DFT results

| compound | symmetry | case | theory | remark | result | expt. |
|---|---|---|---|---|---|---|
| rhombohedral ordered Mg₀.₅Zn₀.₅Se | R3m, rhombohedral | - | SevenNet-l3i5 (machine-learned potential) | without LO-TO splitting | highest Γ-point phonon frequency 276 cm⁻¹ | - |
| trigonal ordered Hf₀.₂₅Zr₀.₂₅Ti₀.₅W₂ | P3m1, trigonal | -2.4% (0001) biaxial strain | PBEsol | - | D(E) averaged from about 0.4 eV below to about 0.4 eV above E_F 0.609 states/eV per atom | - |
| MoCo2Al | P4/mmm | - | SevenNet-l3i5 (machine-learned potential) | - | E_form -0.23 eV per atom | - |
| orthorhombic ordered Mg₀.₃₇₅Cd₀.₂₅Zn₀.₃₇₅Se | Cmm2, orthorhombic | - | GLLB-SC | - | harmonic mean of the directional hole effective masses 0.424 mₑ | - |
| rhombohedral GaBP₂ | R3m, rhombohedral | - | PET-OMat-S+D3(BJ) (machine-learned potential) | - | lowest Γ-point phonon frequency excluding acoustic modes (imaginary reported as negative) 120.7 cm⁻¹ | - |
| tetragonal YScN₂ | P4/mmm, tetragonal | - | SevenNet-l3i5 (machine-learned potential) | - | volume 13.3 Å³ per atom | - |
| Sr3SiSe | P3m1 | at 2 GPa | GLLB-SC | - | harmonic mean of the directional hole effective masses 0.667 mₑ | - |
| trigonal lanthanum aluminate | P3m1, trigonal | - | PBE | - | E_form -2.71 eV per atom | LaAlO3 (perovskite, R-3c): formation enthalpy -1801.6 kJ/mol (298 K) |